With ωB97X-D3(BJ), we obtain for gaseous TePhCl⁻ (doublet, anion of: chloro(phenyl)tellurium) a zero-point energy of 2.480 eV.

Calculations on an O atom (bonded to 1 Ga and 2 Zn; 3.13 Å from the defect) at an O vacancy holding one H (charge +1; as H on metal; the missing O was bonded to 1 Ga and 3 Zn; nearest metals Zn at 2.0 Å, Zn at 2.0 Å, Ga at 2.1 Å, Zn at 2.1 Å and Ga at 3.2 Å) in amorphous Ga-Zn oxide (Ga:Zn = 1:1) with r2SCAN meta-GGA (remark: not checked against measurements; a learned potential made the glass; without the cell's charged background, about 0.2 eV higher per unit of positive charge; with the core hole its sign may differ) yield an initial-state O 1s binding-energy shift (relative to its element's mean in the defect-free film) of -0.15 eV and an initial-state O 1s binding-energy shift (relative to the same atom without the defect) of -0.30 eV.

With rev-vdW-DF2, we obtain for the band of the antisymmetric Hf-N stretch of NH2 bonded to Hf (mixed with the motion of the slab's own bonds; the higher in wavenumber of 2 such; one mode per cell) at the reacting site after the step N-H* + N-Hf(NH2)3* → (N)2Hf(NH2)2* + NH3 (earlier: HfCl4 binds at N-H and loses Cl as HCl, then NH3 replaces the grafted group's Cl with NH2, releasing HCl (three times)) on β-phase Si3N4 (0001) surface with areal densities of 6.0 NH2/nm² and 6.0 NH/nm² (cell area 1.5 nm²) (remark: not checked against measurements; the product may have lower forms; less sure, as it couples to atoms that were held) an infrared intensity (per cell, field normal to the surface) of 0.3 km/mol.

Calculations on the reaction Co* + F* + Al(CH3)3(g) → Co(CH3)* + AlF(CH3)2(g) at a top Co atom (originally bonded to 5 F) on (110) surface of CoF2 (1.25 nm² surface cell) with r2SCAN+rVV10 (remark: not checked against measurements) yield a reaction energy of the ligand's uptake of 0.09 eV.

Calculations on As on Mg's site in MgO [Fm-3m] (neutral, 1 unpaired electron) with GGA-PBEsol yield an on-site force constant of As (softest direction) of 8.4 eV/Å², an on-site force constant of As (intermediate direction) of 8.4 eV/Å² and an on-site force constant of As (stiffest direction) of 16.9 eV/Å².

Calculations on cleavage on the (10-10) plane of BeO [P63mc] (wurtzite structure, cut between atomic planes 1.56 Å apart, with Be and O outermost on both sides) with r2SCAN meta-GGA yield a traction (at a rigid opening of 0.15 Å) of 28.4 GPa, a traction (at a rigid opening of 0.3 Å) of 39.4 GPa, a traction (at a rigid opening of 0.4 Å) of 40.9 GPa, a traction (at a rigid opening of 0.45 Å) of 40.7 GPa, a traction (at a rigid opening of 0.6 Å) of 37.7 GPa and a traction (at a rigid opening of 0.8 Å) of 31.0 GPa.

With harmonic transition-state theory on RPBE//rev-vdW-DF2, we obtain for HCOOH* → CHOH* + O* on Ru(0001) precovered with 2.0 CH2CHCHCH2/nm² (surface cell area 1.02 nm²) a log10 of the forward rate constant in s⁻¹ (200 °C) of 1.7, a log10 of the forward rate constant in s⁻¹ (300 °C) of 3.5 and a log10 of the forward rate constant in s⁻¹ (400 °C) of 4.8.

Calculations on the etch step *Zr + *OH + HF(g) + NH3(g) → *Zr-F + H2O(g) + NH3(g) (HF turning OH into H2O, with NH3 as the proton's relay) on hydroxylated monoclinic ZrO2(001) with 7.5 bridging OH per nm² (1.07 nm² surface cell) with RPBE//r2SCAN+rVV10 (remark: not checked against measurements; other bonds change too) yield a reaction energy (from the separated reactants to the separated products, at the best site found) of -0.59 eV.

With PBE0-D3(BJ)/SMD//B3LYP-D4, we obtain for Si–O bond cleavage in SiF3-OSiH3 (a cluster model of SiO2) by F⁻ in aqueous solution (without additional explicit water molecules, etchant 1 mol L⁻¹, associative route) (remark: this method missed its lab check; with so few waters the separated reactants lie too high, so the etchant seems too reactive) a Gibbs energy of the reactant complex relative to the separated reactants (25 °C) of 17.3 kJ/mol, a Gibbs energy of the intermediate relative to the separated reactants (adduct, 25 °C) of -110.5 kJ/mol and a Gibbs energy of the product complex relative to the separated reactants (25 °C) of 34.0 kJ/mol.

Calculations on one impact of a neutral 15 eV Ar atom on initially bare Cu(111), after adding 9.1 Cl per nm² (incident along the normal, aimed at a point 0.1 Å from the middle of the widest gap between the top atoms, on a line that passes 0.09 Å from Cu 0.5 Å below the top and 1.39 Å from Cu 2.5 Å below the top, slab at 0 K, depths below the host's highest atom, negative above it) with r2SCAN molecular dynamics (remark: one trajectory, not a mean) yield a distance from the projectile to its nearest atom (at 1.3 fs) of 3.74 Å, a distance from the projectile to its nearest atom (at 8.9 fs) of 3.36 Å, a distance from the projectile to its nearest atom (at 16.6 fs) of 2.71 Å, a distance from the projectile to its nearest atom (at 24.3 fs) of 2.06 Å, a distance from the projectile to its nearest atom (at 34.9 fs) of 1.49 Å and a distance from the projectile to its nearest atom (at 60.2 fs) of 3.02 Å.

Calculations on an additional lanthanum atom in the amorphous Ni50Zr50 matrix (relaxation started from the biggest holes in the network, averaged over sites) with r2SCAN meta-GGA (remark: this method missed its lab check; a learned potential made the glass; some hops end in hardly any well; other atoms move most in some hops; single hops understate the barrier to diffusion) yield a barrier of the easiest single hop of 1.42 eV.

With rev-vdW-DF2, we obtain for Si at the coincidence interface of Ru(0001) with two sheets of graphene (a single solute atom per 0.82 nm², 13:16 in-plane cell ratio, misoriented by 13.9°, graphene strained -1%/-1%) (remark: the same calculation in r2SCAN missed its lab check; an idealized interface, with no sites tried inside the graphene) a Rice-Wang change in the work of separation per solute atom (negative if embrittling) (solute on the Ru fracture surface) of -0.07 eV.